Simulation summary

Task: estimate the HSE06 hybrid DFT result for interstitial fluorine in monoclinic hafnia in P2_1/c, monoclinic (μ_tot(q = 0) = 1 μB, μ_tot(q = -1) = 0 μB, q = -1 in a metastable atomic configuration) (remark: the host also self-traps holes; such energies were too low in their lab check).
Answer: vertical luminescence energy for valence-band hole capture, initial defect charge -1 0.20 eV and vertical photoionisation energy for hole release from charge state 0 3.61 eV